| Crystal | Case | Functional | Remark | Result |
|---|---|---|---|---|
| Si(100)(2×1) with two H atoms per dimer (one on each Si) | etch step (*Si)SiBr3 + HBr(g) → *SiH + SiBr4(g) (HBr breaking the last Si-Si back bond; once the site has reacted with 2 HBr), computational cell spanning 1.18 nm² in the surface plane | HSE06-D3(BJ)//r2SCAN+rVV10 | its k-points omit Γ, so the gap may be too wide | theoretical gap of the thin slab with its surface states (before the step) 2.24 eV; highest occupied level of the slab (before the step, relative to vacuum) -5.80 eV; lowest unoccupied level of the slab (before the step, relative to vacuum) -3.57 eV; theoretical gap of the thin slab with its surface states (at the transition state) 1.50 eV |
| a-SiO2 (1.4 free OH nm⁻²) | etch step (*O)3Si(OH) + HF(g) + NH3(g) → (*O)3SiF + H2O(g) + NH3(g) (HF replacing OH, with NH3 as the proton's relay), Si site with initial Si-O bond lengths of 1.62, 1.64, 1.64 and 1.66 Å, cleavage of the 1.62 Å bond, 1.45 nm² surface cell | HSE06-D3(BJ)//r2SCAN+rVV10 | one patch of a glass that a learned potential made; one site of one small amorphous model; the surface is metastable, as it has a lower form | theoretical gap of the thin slab with its surface states (before the step) 6.89 eV; highest occupied level of the slab (before the step, relative to vacuum) -8.95 eV; lowest unoccupied level of the slab (before the step, relative to vacuum) -2.05 eV |